AlN (aluminium nitride), N–Si defect pair (Nᵢ–Si_{Al}), charge +1, spin 1/2, about Cs symmetry, nucleus: Al with 5 N at 1.90 to 2.17 Å, 2.17 Å from the atom with the most spin by HSE06 (remark: the isotropic part lacks core polarization) → ²⁷Al principal hyperfine constant A_ii (smallest in magnitude) -5.27 MHz, principal ²⁷Al hyperfine coupling of second-largest magnitude -6.77 MHz, largest-magnitude principal value of the ²⁷Al hyperfine tensor -6.80 MHz